Calculated properties

At the DFT-r2SCAN level, Sc₅Si₆ (Cmmm, #65) shows a net spin moment of 0.0 μB per atom.
At the DFT-r2SCAN level, Y₂CF₂ (P3̄m1, #164) shows a net spin moment of 0.0 μB per atom.
At the DFT-r2SCAN level, Hf2ON2 (P-3c1) shows a net spin moment of 0.0 μB per atom.
At the DFT-r2SCAN level, La₄AsS₃ (I4/mmm, #139) shows a net spin moment of 0.0 μB per atom.
At the DFT-r2SCAN level, InHf4S7 (R-3m) shows a net spin moment of 0.0 μB per atom.
At the DFT-r2SCAN level, ZnGaON (R3m, #160) shows a net spin moment of 0.0 μB per atom.
At the DFT-HSE06 level, LiLuZnP₂ (P3m1, #156) shows a net spin moment of 0.0 μB per atom.
At the DFT-r2SCAN level, Ba₃Zn₂Ga₄ (Cmmm, #65) shows a net spin moment of 0.0 μB per atom.
At the r²SCAN+rVV10 level, GaAl₃As₄ (P3m1, #156) shows a net spin moment of 0.0 μB per atom.
According to DFT-r2SCAN, SrZnAl₃ (I4mm, #107) has a net spin moment of 0.0 μB per atom.
According to r²SCAN+U, MoO₂ (I4/m, #87) (remark: the magnetic order is undecided) has a net spin moment of 0.0 μB per atom.
At the DFT-r2SCAN level, AlGe₂As (Pmm2, #25) shows a net spin moment of 0.0 μB per atom.
At the r²SCAN+rVV10 level, Hg₂MoO₄ (P2/c, #13) shows a net spin moment of 0.0 μB per atom.
At the r²SCAN+U level, Rb₂BaFeCrO₈ (R3m, #160) shows a net spin moment of 0.0 μB per atom.
According to DFT-r2SCAN, CuAu-I GaAlAs₂ has a net spin moment of 0.0 μB per atom.
At the DFT-r2SCAN level, AcCdGa₃ (I4̄m2, #119) shows a net spin moment of 0.0 μB per atom.
According to DFT-r2SCAN, Ag₂CdSnS₄ (Pc, #7) has a net spin moment of 0.0 μB per atom.
According to r²SCAN+rVV10, Sn₂TeSe (R3m, #160) has a net spin moment of 0.0 μB per atom.
According to r²SCAN+rVV10, HgTiO₃ (R3̄c, #167) has a net spin moment of 0.0 μB per atom.
According to HSE06+D3, (S₁₂)(CO₂) (R3̄m, #166) has a net spin moment of 0.0 μB per atom.
According to DFT-HSE06, Mg₂ZrTa₂O₉ (R3̄c, #167) has a net spin moment of 0.0 μB per atom.
According to r²SCAN+rVV10, RuIn₂ (Fddd, #70) has a net spin moment of 0.0 μB per atom.
According to MS2, ilmenite-type TiSnO₃ (R3̄, #148) has a net spin moment of 0.0 μB per atom.
According to DFT-r2SCAN, Pb₂MgWO₆ (Pa3̄, #205) has a net spin moment of 0.0 μB per atom.